We ran DFT (r2SCAN) on Al substituting for Si at the coincidence interface of tetragonal WSi2(110) with N-terminated TiN(111) (most stable site, one solute atom per 0.71 nm², matched at 4:9 surface cells, rotated by 0.2°, TiN strained by 1.2% and 0.4%) (remark: an idealized interface, with no sites tried inside the TiN) and found that its solute-to-nearest-N distance for the Al solute is 1.93 Å, its solute-to-nearest-W distance for the Al solute is 2.52 Å, its Bader charge of solute Al is 2.28 e, its magnetic moment of the Al solute (Hirshfeld) is 0.00 Bohr magnetons and its Voronoi polyhedral volume of the Al solute atom is 12.9 Å3.
When the Hf primary knock-on atom (PKA) in HfO$_{2}$ (monoclinic baddeleyite structure, axes a < b < c, β = 99°, bonded to 7 O, 192-atom cell at 0 K, kicked along [-0.6 -0.44 1], 25° from pointing at a bonded neighbour, on a line that passes 0.9 Å from the O atom 2.0 Å ahead) is calculated with r2SCAN molecular dynamics (remark: may be off, as a trajectory didn't conserve energy well), the peak kinetic energy of any non-PKA atom (17.2 eV recoil) is 2.9 eV.
We ran HSE06-D3(BJ)//r2SCAN+rVV10 on the etch step (*N)3SiF + HF(g) + HF(g) → (*N)2SiF2 + *NH + HF(g) (HF breaking the Si-N back bond, with a second HF as the proton's relay) on amorphous Si$_{3}$N$_{4}$ surface bearing 4.3 fluorine atoms and 4.3 NH groups per square nanometer (at the Si that starts bonded to F at 1.58, N at 1.73, N at 1.77 and N at 1.80 Å, whose 1.80 Å bond breaks, 1.16 nm² cell) (remark: not checked against measurements; one patch of a glass that a learned potential made; one site of one small amorphous model; the surface is metastable, as it has a lower form) and found that its co-adsorption energy of the two reactant molecules (negative if bound) is -1.07 eV.
We ran hybrid DFT (HSE06) on interstitial H (charge 0; as H on metal; nearest metals In at 1.9 Å, Ga at 2.3 Å, In at 2.5 Å, Ga at 2.9 Å and In at 3.1 Å) in amorphous In-Ga oxide (In:Ga = 1:1) (remark: not checked against measurements; a learned potential made the glass; the structure isn't a minimum in HSE06) and found that its E(q) − ½[E(q−1) + E(q+1)], positive when this form is never stable, hydride only at -1 is 2.15 eV.
We ran r2SCAN-D4//ωB97X-D3(BJ) on the gas-phase dissociative ionization e⁻ + Ta(NMe2) → Ta + NMe2⁺ (rearranged) + 2 e⁻ (remark: not checked against measurements; an atom's spin-orbit lowering may be too small) and found that its 0 K thermochemical limit for the reaction is 9.69 eV.
When an Au$_\text{Si}$ center in zinc-blende Si$_{0.5}$Ge$_{0.5}$ (F$\bar{4}$3m) (an ordered alloy, charge +1, spin 1, about C1 symmetry, nucleus: Ge with 3 Si at 2.38 to 2.41 Å and 1 Au at 2.49 Å, 2.49 Å from the atom with the most spin) is calculated with DD-PBE0 on HSE06 geometries (remark: the ground state is unsure; the isotropic part lacks core polarization), the isotropic ⁷³Ge hyperfine constant is -12.6 MHz and the ⁷³Ge anisotropic hf coupling A$_{aniso}$ (A∥ = A$_{iso}$ + 2A_aniso) is -5.28 MHz.
When the Mo–N(CH$_{3}$)$_{2}$ bond scission step Mo((CH$_{3}$)$_{3}$CN)2(N(CH$_{3}$)$_{2}$)2* → Mo((CH$_{3}$)$_{3}$CN)2(N(CH$_{3}$)$_{2}$)* + N(CH$_{3}$)$_{2}$* on an Mo(321) surface carrying 5.4 Si atoms nm⁻² (1.67 nm² cell) is calculated with harmonic transition-state theory on rev-vdW-DF2 (remark: this method missed its lab check on clean surfaces' barriers; may be too fast, as any rise to the separated fragments isn't counted), the log10 of the forward rate constant in s⁻¹ at 200 °C is 12.4, the log10 of the forward rate constant in s⁻¹ at 300 °C is 12.5, the log10 of the forward rate constant in s⁻¹ at 400 °C is 12.6 and the log10 of the reaction probability per incident gas molecule at 300 °C is 0.0.
When Al_5/TaC(100) (clean surface) (lowest form found, unreacted with the surface) is calculated with RPBE (remark: the same calculation in r2SCAN+rVV10 missed its lab check; a larger cell may hold a lower, longer shape), the energy gain per atom on clustering of isolated adatoms (positive if clustering is favourable) is 0.33 eV, the E$_{detach}$ (one atom to an isolated adatom) is 0.32 eV, the energy per atom relative to the bulk metal is 0.17 eV, the mean adsorption energy per atom relative to free atoms (positive = exothermic) is 2.99 eV and the dissociation energy into adsorbed 3-atom and 2-atom clusters is 0.30 eV.
When C$_\text{O}$–Zn$_\text{Al}$ in sapphire (Al$_{2}$O$_{3}$) (charge +1, atom: O with 1 C at 1.57 Å, 2 Al at 1.84 to 1.94 Å and 1 Zn at 2.23 Å, 1.6 Å from the defect) is calculated with PBEsol ΔSCF on r2SCAN geometries (remark: such values missed their lab check), the O 1s core-level shift (CLS) referenced to the ideal bulk crystal is 1.35 eV.
When randomly placed Al atoms on Zr sites in Zr3Al (Pm-3m) (5.8 per 100 lattice sites, or 8% of the Zr sites) is calculated with r2SCAN on PBEsol geometries, the DOS at E$_{F}$ is 0.72 states/(eV atom).
When aqueous hydrolysis of Si(OH)$_{3}$-OH at the Si–O linkage (2 further explicit waters, in pure water, associative path) is calculated with DLPNO-CCSD(T)/CBS//B3LYP-D4 plus ωB97M-V/SMD solvation (remark: this method missed its lab check; in ωB97M-V/SMD it lies below a neighboring minimum, so is no barrier from that side), the free energy of TS1 with respect to the isolated reactants at 25 °C (Si–O formation with 2 H transfers) is 106.1 kJ/mol and the ΔG(TS2, Si–O cleavage + 2 H transfers) vs. separated reactants at 25 °C is 106.7 kJ/mol.
We ran ωB97M-V//r2SCAN+rVV10 on the ligand transfer F* + AlCl(CH3)2 → Cl* + AlF(CH3)2, which hands Cl to a top In atom (originally bonded to 3 O and 3 F) on fluorinated bixbyite In$_{2}$O$_{3}$(111), F areal density 3.4 × 10¹⁴ cm⁻² (1.78 nm² cell) (remark: r2SCAN+rVV10 missed its lab check on barriers; a higher saddle may lie on the way; a lower path may exist; the saddle may be that of another motion) and found that its energy of the transition state relative to the isolated reactants is -1.08 eV and its reverse activation energy from the adsorbed products is 1.79 eV.
We ran PBEsol ΔSCF on r2SCAN+rVV10 geometries on a C atom (in C9H9O3Ru; bonded to 2 H, C and Ru; C-C 1.44 Å, C-Ru 2.21 Å) of the adsorbed product of the step Ru(dmbd)(CO)3 → C9H9O3Ru* + H* (Ru(dmbd)(CO)3 dissociates at a C-H bond of one of the diene's methyls; dmbd = 2,3-dimethylbutadiene) on Pt(111), with a quarter layer of O in fcc hollows (2×2) (coverage 0.94 per nm²) (remark: not checked against measurements; the program warned about the relaxation's electronic state; the product may have lower forms) and found that its core-level C 1s binding-energy shift (relative to C bonded to 2 H, C and Ru in gaseous Ru(dmbd)(CO)3, after adding the adsorbate-free surface's work function) is -0.79 eV.
When the gas-phase protolysis HfCl2I2 + HI → HfClI3 + HCl is calculated with r2SCAN-D4//ωB97X-D3(BJ) (remark: the same calculation in ωB97M-V missed its lab check on activation energies), the enthalpy barrier at 298 K with respect to the free reactants on the singlet potential energy surface is 25.9 kJ/mol.
When a-InGaZnO (In:Ga:Zn = 1:2:1) with one O atom replaced by F (at an O site originally bonded to Zn at 1.99 Å, In at 2.16 Å, Ga at 2.18 Å, In at 2.23 Å) is calculated with hybrid DFT (HSE06) (remark: a learned potential made the glass; not checked against measurements; one site in one model), the Fermi level, counted upwards from the conduction band minimum, at which the ion takes two electrons and parts into a neutral O vacancy and a distant ion (charge +1) is 0.31 eV.
When the reaction Co(Me-amd)* + O* → Co* + CH3NC(CH3)(O)NCH3* on Co(0001) (Me-amd: N,N'-dimethylacetamidinate) is calculated with harmonic transition-state theory on RPBE//rev-vdW-DF2, the log10(k$_{f}$/s⁻¹) at 200 °C, per site at unit coverages is -8.4, the log10(k$_{f}$/s⁻¹) at 300 °C, per site at unit coverages is -4.8, the log10(k$_{f}$/s⁻¹) at 400 °C, per site at unit coverages is -2.2 and the 300 °C reverse rate constant per site at unit coverages, log10(k/s⁻¹) is 8.9.